amorphous hydrogenated silicon-rich nitride (SiN:H) with 13 atomic percent hydrogen (simulation cell Si<sub>52</sub>N<sub>56</sub>H<sub>16</sub>), reaction Si-H + H2 → Si-H + H2 of one molecule with one Si-H bond, at one 1.49 Å bond picked for a low transition state, with the attacked Si bonded to 1 H, 2 N and 1 Si, and the leaving H to 1 Si
functional: r2SCAN+rVV10
remark: the glass is a bond-switching model; an exchange, so it measures only a rearrangement of the glass
ZPE correction to the reaction energy (relative to the free gas and the empty glass, by-product removed to the gas phase): 0.00 eV

pristine tungsten (110) substrate, surface W atom (bonded to 10 W, and to C and Al of the adsorbate; 0.1 Å above the adsorbate-free surface's top heavy atom) beside the adsorbed product of the step AlHMe2 → AlMe2* + H*, coverage 0.88 per nm²
functional: PBEsol ΔSCF on r2SCAN+rVV10 geometries
remark: its lab check passed, but had no case like this; the product may have lower forms
W 4f7/2 core-level binding energy relative to E<sub>F</sub> (calibrated against one experimental peak): 31.27 eV
W 4f7/2 core-level shift with respect to the substrate line: -0.12 eV

fluorinated monoclinic HfO<sub>2</sub>(-111) surface (18.3 F/nm²), P atom (bonded to 3 H, and to Hf of the surface) of intact adsorbed PH3, coverage 0.76 per nm²
functional: r2SCAN on r2SCAN+rVV10 geometries
remark: the surface is metastable, as it has a lower form; a bond of the surface opens
Q<sub>Bader</sub> of P (ground state): 1.49 e
P Bader charge (core-hole state, incl. hole charge): 0.33 e
number of electrons gained by the adsorbate on core-hole formation from Bader analysis, which overestimates the charge transfer: 0.19

monoclinic zirconia, Ir dopant on a Zr site (IrZr), net spin 1 μB at charge -4 and 0 μB at charge -5
functional: DD-r2SCAN
remark: it has rearranged away from the named sites; one charge is never the lowest (negative U); such barriers missed their lab check, and real ones can be far lower
electron capture barrier E<sub>b</sub> (classical, CCD, initial charge state q = -4): 0.01 eV
non-radiative electron-capture barrier by Marcus theory, starting from charge state -4: 0.00 eV

α-alumina, Fe in an interstitial position (Fe<sub>i</sub>), net spin 2 μB at charge +4 and 1 μB at charge +3
functional: DD-r2SCAN
remark: an unsure charge correction
(+4/+3) level relative to the valence band maximum: 0.93 eV
(+4/+3) level's depth below the conduction band minimum: 9.22 eV

the reactant complex of the gas-phase abstraction Rh(EtCp)(chd) + Br → Rh(cyclo[C(CH2CH2)CHCHCHCH])(chd) + HBr, doublet; chd: 1,3-cyclohexadiene
functional: PW6B95-D3(BJ)//ωB97X-D3(BJ)
remark: not checked against measurements
H(298 K) − ΣH(free reactants, 298 K): -111.3 kJ/mol

gas-phase ligand exchange between Ti(CH<sub>3</sub>)Cl<sub>3</sub> and AlI<sub>3</sub> to form Ti(CH<sub>3</sub>)Cl<sub>2</sub>I and AlClI<sub>2</sub>
functional: collision-limit rate theory on PW6B95-D3(BJ)//ωB97X-D3(BJ)
remark: not checked against measurements; no saddle was found, and the real rate may be far lower
log10 of an upper limit on the rate constant (cm³ molecule⁻¹ s⁻¹) at 100 °C in the high-pressure limit: -9.8
log10 of an upper limit on the rate constant (cm³ molecule⁻¹ s⁻¹) at 200 °C in the high-pressure limit: -9.7
log10 of an upper limit on the rate constant (cm³ molecule⁻¹ s⁻¹) at 300 °C in the high-pressure limit: -9.7
log10 of an upper limit on the rate constant (cm³ molecule⁻¹ s⁻¹) at 400 °C in the high-pressure limit: -9.6

wurtzite gallium nitride (P6<sub>3</sub>mc), As dopant on a N site adjacent to F in an interstitial position (As<sub>N</sub>–F<sub>i</sub>), charge 0, spin 1/2, about Cs symmetry, nucleus: N with 4 Ga at 1.92 to 1.98 Å, 3.17 Å from the atom with the most spin
functional: HSE06
remark: this charge is never the stable one
nitrogen-14 hyperfine interaction tensor eigenvalue closest to zero: 10.9 MHz
¹⁴N principal hyperfine coupling constant (middle by magnitude): 11.0 MHz
largest-magnitude principal component of the nitrogen-14 hyperfine interaction: 26.8 MHz
part of the ¹⁴N hyperfine constant a<sub>iso</sub> due to core-electron spin polarization: -5.22 MHz